DFT results

With DFT (PBEsol), we obtain for wurtzite BeS (P63mc) (+1% biaxial strain in the (0001) plane) (remark: without LO-TO splitting) a highest Γ-point phonon frequency of 607 cm-1.